DFT results

According to ωB97X-D3(BJ), the transition state of the gas-phase oxidative addition Ru(dmbd)(CO)2 + CH3OH → RuH(CH3O)(dmbd)(CO)2 (singlet path; dmbd: 2,3-dimethylbutadiene) has a breaking oxygen–hydrogen bond distance of 1.55 Å, a Mayer bond order of the scissile oxygen–hydrogen bond of 0.21, an interatomic distance R(Ru-O) of the incipient bond of 2.12 Å, a Mayer bond order of the forming Ru-O bond of 0.56, an interatomic distance R(Ru-H) of the incipient bond of 1.59 Å and a Mayer bond order of the forming Ru-H bond of 0.63.
According to ωB97M-V//ωB97X-D3(BJ), Co(NH₂)⁻(g) → Co⁻(g) + NH₂(g) (remark: not checked against measurements) has an energy of dissociation at 0 K of 2.84 eV.
According to r2SCAN ΔSCF, a Cl–Cl defect pair (ClO–ClO) in alpha-Al₂O₃ (charge 0, atom: Cl with 3 Al at 2.12 to 2.30 Å, 1 Cl at 2.66 Å and 4 O at 2.67 to 2.72 Å, part of the defect) (remark: such values missed their lab check, which had only other elements) has a Cl 2p BE shift referenced to the chlorine-on-oxygen defect with charge +1 of -1.12 eV, a Cl 2p BE shift due to initial-state effects, relative to the Cl-on-O defect at q = +1 of -1.07 eV and a final-state relaxation contribution to the Cl 2p BE shift (reference: Cl on the O sublattice at charge +1) of -0.05 eV.
According to ωB97M-V//ωB97X-D3(BJ), gaseous AuMe(C2H4) (name: (ethylene)(methyl)gold) has a cation relaxation energy (E_relaxed − E_neutral geometry) of -0.17 eV.